Computed values

r2SCAN+rVV10 predicts that the etch step (*Si)Si(OH)3 + H2O(g) + H2O(g) → *SiH + H2O(g) + Si(OH)4(g) (H2O breaking the last Si-Si back bond, with a second H2O as the proton's relay; once the site has reacted with 2 H2O) on Si(111) with a single hydrogen atom chemisorbed on each first-layer silicon atom (cell area 1.15 nm²) (remark: its k-points omit Γ, so the gap may be too wide; may include the relief of strain in an etched pit) has a slab HOMO energy vs. vacuum after reaction, with any gas-phase product removed of -5.07 eV and a slab LUMO energy vs. vacuum after reaction, with any gas-phase product removed of -3.58 eV.
r2SCAN+rVV10 gives the etch step (*O)Si(OH)3 + H2O(g) + H2O(g) → *OH + H2O(g) + Si(OH)4(g) (H2O breaking the last Si-O back bond, with a second H2O as the proton's relay; once the site has reacted with 2 H2O) on a-SiO2 with 4.1 surface OH sites per nm² (initial coordination shell of the reacting Si: 4 O at 1.61, 1.61, 1.63 and 1.65 Å, scissile bond 1.63 Å, supercell area 1.45 nm²) (remark: one patch of a glass that a learned potential made; one site of one small amorphous model; the surface is metastable, as it has a lower form) an E_HOMO − E_vac of the slab before reaction of -8.03 eV, a position of the slab's lowest empty level prior to reaction, with the vacuum level set to zero of -1.81 eV and a change in the slab's outward dipole per simulation cell on going from the unreacted surface to the saddle point of 0.06 e Å.